Calculated properties

According to transition-state theory on r2SCAN+rVV10, one CO2 molecule in porous organosilicate glass (SiCOH) with two methyl groups to three Si (modelled as Si27C18O45H54) (at one cell's bottleneck, centred 2.39 Å from the nearest atom of the undisturbed glass, closest contact O to H 2.54 Å) (remark: not checked against measurements; the glass is a bond-switching model; the gas only turns or shifts at the saddle; a lower path may be missing; the top is approximate, as no saddle converged; uncertain by an order of magnitude or more; a real film may be far more permeable) has a base-10 logarithm of the gas permeability of that cell in mol/(m·s·Pa) at 200 °C in the dilute limit of -12.3 and a base-10 logarithm of the gas permeability of that cell in mol/(m·s·Pa) at 400 °C in the dilute limit of -12.6.
According to transition-state theory on r2SCAN+rVV10, one Cl2 molecule in SiO$_2$ with an amorphous structure (at the bottleneck of one simulation cell, within a ring of 8 Si and 8 O, centered 2.08 Å from the nearest atom of the unperturbed glass, shortest contact Cl···O 2.78 Å) (remark: not checked against measurements; a learned potential made the glass; uncertain by an order of magnitude or more; a real film may be far more permeable) has a base-10 logarithm of the gas permeability of that cell in mol/(m·s·Pa) at 200 °C in the dilute limit of -29.5, a base-10 logarithm of the gas permeability of that cell in mol/(m·s·Pa) at 400 °C in the dilute limit of -25.6 and a base-10 logarithm of the gas permeability of that cell in mol/(m·s·Pa) at 900 °C in the dilute limit of -21.5.
According to transition-state theory on r2SCAN+rVV10, one He atom in amorphous Si$_{40}$O$_{40}$N$_{18}$C$_{10}$H$_{14}$ cell representing SiOCN with 11 at.% H (remark: not checked against measurements; the glass is a bond-switching model; uncertain by an order of magnitude or more; a real film may be far more permeable) has a log10 permeability in mol/(m s Pa) at 25 °C (dilute-gas limit, median of 5 cells) of -17.2, a log10 permeability in mol/(m s Pa) at 200 °C (dilute-gas limit, median of 5 cells) of -15.7 and a log10 permeability in mol/(m s Pa) at 400 °C (dilute-gas limit, median of 5 cells) of -14.9.
At the transition-state theory on PBE0-D3(BJ) on r2SCAN+rVV10 geometries level, one NH3 molecule in silicon oxycarbide (amorphous, 9 at% C, 0 at% H, model formula Si$_{42}$C$_{10}$O$_{64}$) (remark: not checked against measurements; the glass is a bond-switching model; may hold only below about 10^-3 Pa; for the intact gas, which may also react with the glass; uncertain by an order of magnitude or more; a real film may be far more permeable; in some cells a lower path may be missing) shows a log10 permeability in mol/(m s Pa) at 25 °C (dilute-gas limit, median of 5 cells) of -21.1.